Calculations on the O-site N dopant in low-density a-InGaZnO4 (4.75 g/cc) (where the host O had one 1.80 Å bond to Ga and two bonds to Zn of 1.91 and 2.10 Å) with DFT-HSE06 (remark: a learned potential made the glass; not checked against measurements, and a related check on crystals missed; one site in one model) yield a ΔE for filling V_O with ½N2 (q = 0 → -1, EF = E_CBM, negative if favorable) of 0.69 eV and a ΔE for filling V_O with ½N2 (q = +2 → -1, EF = E_CBM, negative if favorable) of -1.37 eV.